DFT results

## SrGeOS2 [P212121]
r2SCAN results
elastic stiffness C44: 22.4 GPa
elastic stiffness C55: 26.2 GPa
elastic stiffness C66: 20.7 GPa

## Bi2MgSnO6 [P21/c]
r2SCAN results
elastic stiffness C46: 1.3 GPa

## Ag2PdRuF8 [P-1]
r2SCAN results
elastic stiffness C45: -8.1 GPa
elastic stiffness C46: -0.4 GPa
elastic stiffness C56: -4.5 GPa

## anhydrous carnotite (KUVO6)
r2SCAN results
elastic stiffness C46: -7.4 GPa